Simulation summary

H2O6P2Ti in P-3m1
functional: r2SCAN+rVV10
mass density: 2.77 g/cm³
cohesive energy per atom: 5.25 eV/atom

Be4KNdP4 in P-3m1
functional: r2SCAN meta-GGA
mass density: 3.26 g/cm³
DOS at EF: 0.143 per eV per atom

Ni2P2Rb in I4/mmm
functional: DFT (PBE)
mass density: 4.36 g/cm³
E_compound − E_competing phases: -31 meV/atom
cohesive energy per atom: 3.95 eV/atom
DOS at EF: 0.49 per eV per atom

B2N7P2Pa in Pmn2_1
functional: r2SCAN meta-GGA
mass density: 6.24 g/cm³
cohesive energy per atom: 5.89 eV/atom